Simulation summary

r²SCAN+SOC predicts that the hexagonal BaGeAs(112̄0) surface [P6̄m2] (13.7 Å thick layer) has a density of states within about 0.2 eV of the Fermi energy of 0.226 states/eV per atom.

GGA-PBEsol predicts that neutral Mgᵢ in rhombohedral Ba₂Mg₃Al [R3̄m] (supercell of 24 atoms) has a density of states within about 0.4 eV of the Fermi energy of 0.723 states/eV per atom.

r²SCAN predicts that the rhombohedral LiCrSe₂(112̄0) surface [R3̄m] (11.0 Å thick layer) has a surface formation energy of 0.9 J/m^2.

SevenNet-0 (machine-learned potential) gives orthorhombic Al₂InGaP₃Sb [Amm2] a Hill-averaged shear modulus G_H of 25.14 GPa, an E_Hill of 66.61 GPa, a highest Gamma-point phonon wavenumber of the calculated cell of 389.8 cm⁻¹, a ΔE_mix vs. Amm2 In₃GaP₃Sb and Amm2 Al₃GaP₃Sb of -2.864 meV atom⁻¹, a ν_VRH of 0.325 and a theoretical Vickers hardness (H_v, empirical model) of 3.796 GPa.

GGA-PBEsol predicts that Hf_V in C15 TaV₂ [Fd3̄m] (substitution level 1/16) has a density of states within about 0.4 eV of the Fermi energy of 1.214 states/eV per atom.

WC predicts that N_C (site 1 of 2) in monoclinic ZrTi₅C₆ [C2/m] (substitution level 1/18) (remark: doubtful: it includes the strain energy of another functional's geometry) has a substitutional energy of -2.7 eV.

r²SCAN+rVV10 gives neutral V_Ba (site 2 of 2) in orthorhombic Ba₃ZrTi₂O₉ [Amm2] (supercell of 30 atoms) a total magnetization of the cell of 2 μ_B and a highest spin moment of any atom of 0.398 μ_B.

r²SCAN predicts that a free-standing 2D crystal of Bi₂Sb₄SeTe₈ (remark: doubtful) has an ionisation energy of 5.2 eV.

GGA-PBEsol predicts that Pb_Bi in tetragonal Mg₄Ag₅Bi [P4/mmm] (substitution level 1/4) (remark: doubtful) has a density of states within about 0.4 eV of the Fermi energy of 0.276 states/eV per atom.

GGA-PBEsol predicts that tetragonal Fe₂CuAl₃ [P4/mmm] has a volume per atom of 12 Å^3/atom.

HSE gives neutral Ti_Nb in orthorhombic Ti₂NbAl₃ [Cmmm] (36-atom supercell, referenced to the pure elements) (remark: doubtful: it includes the strain energy of another functional's geometry) a formation enthalpy of -0.1 eV.

optB88-vdW predicts that the (110) surface of In2AlAs3 [Cmc21] (8.2 Å film) (remark: doubtful: it includes the strain energy of another functional's geometry) has a surface formation energy of 0.6 J/m^2.

GGA-PBEsol predicts that the orthorhombic Cd₃ZnTe₄(010) surface [Pmc2₁] (15.6 Å thick layer) has a conduction band minimum below the vacuum level of 4.0 eV.

DFT-LDA predicts that the monoclinic KCl₂(010) surface [C2/m] (8.6 Å thick layer) has an ionisation energy of 6.2 eV.

GGA-PBEsol gives Cu substituting for Ni in InNiSn [F-43m] (1 in 8) a density of states within about 0.4 eV of the Fermi energy of 0.375 states/eV per atom.

HSEsol predicts that Fe2Pt3 [Fdd2] has a calculated band gap of 0.0 eV.

r²SCAN+SOC predicts that the monoclinic Ti₄Mo(100) surface [P2₁/m] (8.9 Å thick layer) has an E_vac − E_F of 3.8 eV.

PBEsol+DMFT gives HfTiSSe3 [P3m1] a largest persistent d-electron local moment in the paramagnet of 0.023 μ_B and an instantaneous d-shell moment (maximum over sites) of 1.459 μ_B.

r²SCAN predicts that the (010) surface of Zr2CrN3 [Immm] (9.0 Å film) (remark: doubtful) has a spin polarisation in the vicinity of the Fermi level of -10.51 %.

HSE gives Si_Ga in orthorhombic GaAl₂B₂N₅ [Imm2] (substitution level 1/5) a calculated gap between the highest occupied and lowest unoccupied levels of 0.000 eV.

r²SCAN gives monoclinic CsKLaBiSe₄ [P2/m] a Cs–neighbour distance averaged over the 6 closest atoms of 3.519 Å and a K–neighbour distance averaged over the 6 closest atoms of 3.514 Å.

r²SCAN predicts that a neutral Fe vacancy (site 3 of 5) in Fe5Co3B8 [Pm] (32-atom cell) has an average outward relaxation of the first-neighbor shell around the defect of -0.052 Å and a largest displacement of a host atom of 0.098 Å.

TM gives tetragonal TiCo₃Al₂ [P4/mmm] (remark: doubtful: it includes the strain energy of another functional's geometry) a formation enthalpy of -0.6 eV/atom.

HSE gives Ir16NiPt [C2/m] a formation enthalpy of 0.0 eV/atom.